DFT results

When orthorhombic LaAlGe2 (Cmcm, orthorhombic) is calculated with DFT (r2SCAN), the reflectivity at 450 nm is 57 %, the reflectivity at 550 nm is 58 %, the reflectivity at 633 nm is 58 % and the reflectivity at 650 nm is 58 %.